Simulation summary

Crystal & System & Functional & Remark & Shortest Ni–Si bond length [Å] & Largest bonded Ni–Si distance [Å] & Surface–adsorbate Ni–Cl bond length [Å] \\
\hline
clean (010)-oriented NiSi surface (Pnma convention, b shorter than a and c) & surface Ni atom (bonded to 4 Si, and to Cl of the adsorbate; 0.1 Å above the adsorbate-free surface's top heavy atom) beside reacted BCl3 (split into BCl2 (on Ni and Si) and Cl (on Si)), adsorbed at an areal density of 0.89/nm² & r2SCAN+rVV10 & the thin slab distorts; the surface is metastable, as it has a lower form; other products may be lower & 2.25 & 2.34 & 2.40 \\